## Zn4AlIn3N4O4 [P1]
HSE results
remark: doubtful: it includes the strain energy of another functional's geometry
excess enthalpy over a mechanical mixture of Pca21 ZnAlNO and Pca21 ZnInNO: 14.01 meV atom⁻¹